DFT results

r2SCAN ΔSCF on r2SCAN+rVV10 geometries gives a C atom (bonded to 3 H and C; 4.5 Å above the adsorbate-free surface's top heavy atom) of intact adsorbed acetylacetone (enol) on 0.25 ML O(hcp)/Ru(0001)-(2×2) (coverage 0.99 per nm²) (remark: not checked against measurements) an initial-state part of the C 1s shift (relative to C bonded to 3 H and C in gaseous Hacac, 1.49 Å from its heavy neighbour, after adding the adsorbate-free surface's work function) of 1.37 eV.